DFT results

Within DFT (r2SCAN), CoO6RuSr2 in C2/m (remark: doubtful: it includes the strain energy of another functional's geometry) is found to have a ΔHf of -2.00 eV per atom.

Within hybrid DFT (HSE06), Pb2AlBiO6 in I4/m is found to have a mean atomic volume of 12.7 A^3/atom.

CsFrH2Pt in P4/nmm was studied in SCAN+rVV10, where its ΔHf equals -0.39 eV per atom.

C2HfMg2V3 in P3m1 was studied in DFT (PBEsol), where its mean atomic volume equals 14.3 A^3/atom.

FeNi3V2 in P4/mmm was studied in DFT (PBEsol), where its lowest Γ-point phonon frequency excluding acoustic modes (imaginary reported as negative) equals 116.5 cm⁻¹.

Within DFT (r2SCAN), Na2LiCu3C6 in R32 is found to have a ΔHf of 0.24 eV per atom.

Within TPSSh, AlAs2In5P4 in P1 (biaxial ε∥ = +1%, (010) plane) is found to have a calculated VBM–CBM gap of 1.31 eV.

Within hybrid DFT (HSE06), RbRhS2 in R3m (at the lattice parameters of CsRhS2) is found to have a calculated VBM–CBM gap of 2.17 eV.

Within hybrid DFT (HSE06), Fe2NbP2Zr in Pmn21 is found to have a calculated VBM–CBM gap of 0.00 eV.

AuBa2Ir in R3m (biaxial ε∥ = +2.4%, (0001) plane) was studied in DFT (r2SCAN), where its avg. Fermi velocity vF equals 2.146 10⁵ m/s and its average in-plane stress (tensile positive) equals 2.056 GPa.

SbTe in Fm-3m (at the lattice parameters of AsTe) was studied in SCAN, where its calculated VBM–CBM gap equals 0.00 eV.

Within HSE06+D3(BJ), S5SnTe3V3 in P3m1 is found to have a magnetization M of 0.26 Bohr magnetons per atom.

B3Fe2Ir in R32 was studied in PET-OMat-S (machine-learned potential), where its Hill shear modulus equals 143.2 GPa, its E_Hill equals 367.8 GPa, its stiffness matrix element C11 equals 407.7 GPa, its stiffness matrix element C12 equals 184.0 GPa, its stiffness matrix element C13 equals 213.6 GPa and its stiffness matrix element C33 equals 554.8 GPa.

STe3Zr2 in P-3m1 was studied in rev-vdW-DF2, where its mass density equals 5.803 g cm⁻³, its mean nearest-neighbor separation equals 2.769 Å, its length of lattice vector a equals 7.686 Å, its c-axis lattice parameter equals 6.681 Å and its mean Zr-site bond distance (CN = 6) equals 2.821 Å.

Within PET-OMAD-S (machine-learned potential), AlCu2ScSe4 in Aem2 is found to have a mean atomic volume of 22.4 A^3/atom.

Within DFT (r2SCAN), MgSc3Se in Cmcm is found to have a mean atomic volume of 23.7 A^3/atom.

Co5Ti in F-43m was studied in DFT (r2SCAN) (remark: doubtful), where its density of states within about 0.2 eV of the Fermi energy equals 0.998 states/eV per atom, its spin polarization P close to the Fermi level equals -57.00 %, its Hill shear modulus equals 79.43 GPa, its E_Hill equals 207.4 GPa, its stiffness matrix element C11 equals 258.5 GPa and its stiffness matrix element C12 equals 137.3 GPa.

Within MACE-MPA-0 (machine-learned potential), CaN2Zr in P4/nmm is found to have a ΔHf of -1.36 eV per atom.

Within DFT (PBEsol), Fe2MnNi5 in Cmmm is found to have a calculated VBM–CBM gap of 0.00 eV.

AgMnTe2Tl in F222 (at 2 gigapascals) was studied in hybrid DFT (HSE06), where its length of lattice vector a equals 6.141 Å, its lattice parameter b equals 6.139 Å, its c-axis lattice parameter equals 14.81 Å, its mass density equals 7.404 g cm⁻³, its mean nearest-neighbor separation equals 2.968 Å and its shortest Te–neighbor distance in the first coordination shell equals 2.804 Å.

Cu5Ta3 in P4/mmm (biaxial ε∥ = +0.8%, (001) plane) was studied in DFT (r2SCAN), where its length of lattice vector a equals 2.789 Å, its c-axis lattice parameter equals 14.46 Å, its mass density equals 12.70 g cm⁻³, its mean nearest-neighbor separation equals 2.615 Å, its shortest Ta–neighbor distance in the first coordination shell equals 2.739 Å and its largest Ta–ligand distance in the first coordination shell equals 2.789 Å.

Zr3TiAs4 in P3m1 was studied in DFT (LDA) (remark: doubtful: it includes the strain energy of another functional's geometry), where its ΔHf equals -1.20 eV per atom.

Within DFT (r2SCAN), Hf2InOs in P4/mmm is found to have a mass density of 14.01 g cm⁻³, a mean nearest-neighbor separation of 2.872 Å, a length of lattice vector a of 3.143 Å, a c-axis lattice parameter of 7.941 Å and a mean Os-site bond distance (CN = 8) of 2.781 Å.

Cu3In4Ni5 in P3m1 (at 12 gigapascals) was studied in DFT (r2SCAN), where its length of lattice vector a equals 4.165 Å, its c-axis lattice parameter equals 10.36 Å, its mass density equals 10.06 g cm⁻³, its mean nearest-neighbor separation equals 2.520 Å, its shortest Cu–neighbor distance in the first coordination shell equals 2.469 Å and its largest Cu–ligand distance in the first coordination shell equals 2.990 Å.